First-principles data

Compound  Symmetry  Case  measured  Theory  Remark  E_f [eV per atom]
TiHf4SSe9  P3m1, #156  -  -  r²SCAN+D3(BJ)-ATM  -  -1.52
HgSnPb2S4  P2/m, #10  -  -  MS1  doubtful: it includes the strain energy of another functional's geometry  -0.28
Al5PdMn4  P4/mmm, #123  -  -  DFT (PBEsol)  -  -0.37
Ba2RuBiO6  Fm-3m  -  -  DFT (r2SCAN)  not the ground state  -2.08
Al4RhCo2  R-3m, #166  -  -  DFT (r2SCAN)  -  -0.57
AlCr3  Pm-3n, #223  -  -  DFT (r2SCAN)  -  0.13
Mo3CrAl2C2  P3m1  -  -  DFT (r2SCAN)  -  -0.16
C2H3AuClN  P2_1/m, #11  -  -  PBEsol+D3  doubtful: it includes the strain energy of another functional's geometry  -0.05
SnZnAs2  Ama2, #40  -  SnZnAs2 (I-42d): formation enthalpy -58.6 kJ/mol, or -0.152 eV/atom  DFT-LDA  doubtful: it includes the strain energy of another functional's geometry  -0.07
Sn2InCu4Sb  I4/mmm, #139  -  -  WC  doubtful: it includes the strain energy of another functional's geometry  0.28
SnTi4C2Se  P-6m2, #187  -  -  DFT-LDA  doubtful: it includes the strain energy of another functional's geometry  -1.03
V5Ta4  I4/mmm, #139  -  -  DFT (r2SCAN)  -  0.04
NbTi3B4  R-3m, #166  -  -  DFT (PBEsol)  -  -0.43
Bi2Sb2STe5  R3m  -  -  DFT-LDA  doubtful: it includes the strain energy of another functional's geometry  -0.19
IrMo4  I4/m, #87  -  -  rSCAN  doubtful: it includes the strain energy of another functional's geometry  0.06
Ga3In2As2P3  Imm2, #44  -  -  DFT (r2SCAN)  -  -0.42
Zn4Ca2SrBaGe4  C2/m, #12  -  -  PET-MAD-S 1.6 (machine-learned potential)  -  -0.63
NiFe5Co4  P2/m, #10  -  -  PET-OMat-S (machine-learned potential)  -  -0.03
MoSc2O6  I-42m, #121  -  -  rMS-RPBEl  -  -2.66
SnHf2Se6  R-3, #148  -  -  DFT-LDA  doubtful: it includes the strain energy of another functional's geometry  -0.96
Sn3GeSi2  C222, #21  -  -  DFT (PBEsol)  doubtful: it relaxed to a cell whose proportions differ from the given one's by over 8%  0.11
PdPtSi2  Fm-3m, #225  -  -  AM05  doubtful: it includes the strain energy of another functional's geometry  -0.39
CrMoP2  P-6m2  P-6m2 order with 19% unlike pairs  -  hybrid DFT (HSE06)  doubtful: it includes the strain energy of another functional's geometry  -0.38
Ni3PdGeSi3  R3, #146  -  -  DFT (PBEsol)  -  -0.39
Mo7Co6  R-3m  -  -  MACE-MPA-0 (machine-learned potential)  -  -0.03
Sb2Ga2P3As  P3m1, #156  -  -  DFT-LDA  doubtful: it includes the strain energy of another functional's geometry  0.06
Al2Pd2La  P4/nmm, #129  -  -  MS0  doubtful: it includes the strain energy of another functional's geometry  -0.96
HfRh2Cu  P4/mmm  -  -  PET-MAD-S 1.6 (machine-learned potential)  -  -0.73
PtIrRh6  P4/mmm, #123  -  -  DFT (r2SCAN)  -  -0.02
In3P2As  I4/mmm, #139  -  -  PET-OMat-S (machine-learned potential)  -  0.01
GaKOS  Pmm2, #25  -  -  DFT-LDA  -  -1.43
GaGeS3  P-31m, #162  -  -  r²SCAN+D3(BJ)  -  -0.55